| formula | space group | case | theory | result |
|---|---|---|---|---|
| magnesium zinc oxide (Mg4Zn3O7) | Cm | uniaxial strain ε = +3% along [001] | SevenNet-l3i5 (machine-learned potential) | energy relative to the unstrained cell 6.769 meV/atom; uniaxial stress, positive in tension 7.475 GPa |
| YFe3GaBi intermetallic | P-6m2 | uniaxial strain ε = -1.5% along [1-100] | PBEsol | mean transverse strain 0.362 % |
| GeSi3O8 | Cmmm | uniaxially strained by -2.25% along [010], zero transverse strain | HSE06+D3(BJ) | calculated band gap 5.94 eV |
| NbW2Mo | P2/m | +2% biaxial strain in the (001) plane | r²SCAN | longest distance from Mo to its first shell of neighbours 2.819 Å; strain normal to the (001) plane -1.704 % |